Computed values

With DFT-r2SCAN, we obtain for RbGaO2 (Pna2_1) a formation energy of -2.00 eV per atom.
Calculations on LaAuCd (P-62m) with anisotropic Eliashberg theory in r2SCAN yield a superconducting temperature by anisotropic Eliashberg theory in r2SCAN of 1.3 K.
With DFT-r2SCAN, we obtain for Rh4Zn2TlSn (P4/mmm) a volume of 15.2 Å³ per atom.
Calculations on In4Sn (R3m) with DFT-r2SCAN yield a formation energy of 0.03 eV per atom.
With the learned potential PET-MAD, at its own relaxed structure and not DFT's, we obtain for Mo2B2P (P-3m1) a volume in a learned potential, at its own relaxed structure of 11.52 Å³ per atom, a formation energy in a learned potential, at its own relaxed structures of -0.331 eV per atom and an energy above rivals in a learned potential, at its own relaxed structures of 227 meV per atom.
Calculations on trirutile magnesium antimonate with DFT-r2SCAN yield a density-of-states mass of the electrons of 0.31 mₑ, an electron mass in the lightest direction of 0.29 mₑ, an electron mass in the heaviest direction of 0.33 mₑ, an electrons' distance to the next band at their edge of 2.17 eV, a density-of-states mass of the holes of 1.57 mₑ and a hole mass in the lightest direction of 1.51 mₑ.
Calculations on LiMg2Ga (Fm-3m) (wavelength: 250, thickness: 10) with PBE, for the best-conducting or the mean polarisation yield an energy of the lowest plasmon for the best-conducting or the mean polarisation of 11.60 eV.
Calculations on MoOCl4 (I4) with r2SCAN+D4 yield a formation energy of -1.31 eV per atom. As measured, MoOCl4 (phase not stated) has a formation enthalpy of -153.43 kcal/mol (solution calorimetry).